DFT results

compound & case & theory & result \\
\hline
Ar–Tc pair (neutral atoms, isolated) & lowest electronic state found, spin-unrestricted & scalar-relativistic r²SCAN & ⟨S²⟩ at 0.25 Å 3.82; ⟨S²⟩ at 0.3 Å 8.75; ⟨S²⟩ at 0.35 Å 3.80; ⟨S²⟩ at 0.4 Å 3.75; ⟨S²⟩ at 0.45 Å 0.79; ⟨S²⟩ at 0.5 Å 0.76 \\
Cs–Ir pair (neutral atoms, isolated) & lowest electronic state found, spin-unrestricted & scalar-relativistic r²SCAN & ⟨S²⟩ at 0.9 Å 2.00; ⟨S²⟩ at 1 Å 0.00; ⟨S²⟩ at 1.1 Å 0.00; ⟨S²⟩ at 1.2 Å 0.00; ⟨S²⟩ at 1.3 Å 0.00; ⟨S²⟩ at 1.4 Å 0.00 \\